We ran r2SCAN on a dilute Zr solute in W7Mo (R-3m) and found that its heat of solution of Zr is 0.13 eV, its heat of solution of Zr at saturation is 0.53 eV and its change of volume by one atom of Zr is 4.6 Å³.
We ran r2SCAN on an isolated Zr impurity in beta-Ta₂N and found that its heat of solution of Zr is -0.99 eV, its heat of solution of Zr at saturation is 0.21 eV and its change of volume by one atom of Zr is 3.2 Å³.
When an isolated Zr impurity in CsCl-type FeSi is calculated with r2SCAN, the heat of solution of Zr is 0.40 eV, the heat of solution of Zr at saturation is 2.22 eV and the change of volume by one atom of Zr is 10.8 Å³.
We ran r2SCAN on an isolated Zr impurity in Ti₃GaC (Cmcm, orthorhombic) and found that its heat of solution of Zr is -0.15 eV, its heat of solution of Zr at saturation is 0.27 eV and its change of volume by one atom of Zr is 6.0 Å³.